Q: What does rev-vdW-DF2 with HSE06 band edges give for a platinum interstitial defect in indium monoantimonide (InSb) (Δμ_i = 0 for all elements, relative to the elemental phases) (remark: an unsure finite-size correction; a lower state may be missing; not checked against measurements)?
A: The formation energy with the Fermi level at midgap is 1.05 eV and the most stable charge state with the Fermi level at midgap is 0.00 e.

Task: estimate the r2SCAN+rVV10 result for monoclinic (P21/c) HfO2 with Ce on 12.5% of the cation sites (clamped to the polar phase's (001) plane at -2% biaxial strain, in its own lowest orientation, one quasi-random Hf28Ce4O64 cell) (remark: the monoclinic phase is strongly distorted).
Answer: Ce effective coordination number 6.5, average bond length of Ce 2.240 Å, Hf effective coordination number 6.6, average bond length of Hf 2.114 Å, O effective coordination number 3.3 and average bond length of O 2.127 Å

Task: estimate the r2SCAN+rVV10 result for a free-standing 8-cation-layer (11-20) slab of hexagonal P-3m1 La2O3 (planes indexed using lattice constants 3.9, 3.9, 6.1 Å, after adsorption of 4 H2O on each face of the 41 Å² cell) (remark: not checked against measurements).
Answer: energy referenced to the hexagonal bulk (P-3m1) and free H2O at 0 K -256.2 meV per cation

Task: estimate the r²SCAN result for scandium replacing magnesium complexed with a magnesium monovacancy in magnesium monoxide (MgO) (ground-state configuration in each charge state) (remark: not checked against measurements).
Answer: lowest of the three principal elastic dipole components, charge -1, Fermi level pinned to the VBM (positive = lattice dilation) 4.7 eV, elastic dipole tensor, middle principal component, q = -1, E_F at VBM, positive if the defect expands the lattice 5.7 eV and largest eigenvalue of the defect force-dipole tensor at charge -1, with the Fermi level at the valence band edge (positive when the defect expands the lattice) 6.2 eV